Calculated properties

Within ωB97M-V/SMD//B3LYP-D4, the first intermediate in the aqueous cleavage of the Si-Ge bond of Si(GeH3)(OH)2-GeH3 (a cluster model of SiGe) by F⁻ (4 further explicit waters, etchant at 1 mol/L, associative path; at this point: adduct) is found to have a WBI of the Si–Ge bond to the leaving group of 0.73, an intrinsic atomic orbital (IAO) charge on the Si center of 1.33 e, an IAO charge on the leaving Ge of -0.01 e and a Wiberg bond index of the newly formed Si–F bond of 0.41.
The reaction Ge2H6(g) → GeH3* + GeH3* (dissociative adsorption; the two halves go to facing atoms of two dimer rows) at whichever two nearby dimer atoms give the lowest path (bare Si and bare Si) on 2×1-reconstructed clean Si(001) surface at +1.5% biaxial in-plane strain (surface cell area 2.44 nm²) was studied in transition-state theory on r2SCAN+rVV10 (remark: this method missed its lab check on barriers; a barrierless path may exist; a spin crossing wasn't calculated; the path was followed in a higher electronic state), where its log10 of the rate coefficient in s⁻¹ for crossing the barrier out of the adsorbed state at 400 °C equals 7.9 and its log10 of the rate coefficient in s⁻¹ for crossing the barrier out of the adsorbed state at 600 °C equals 9.1.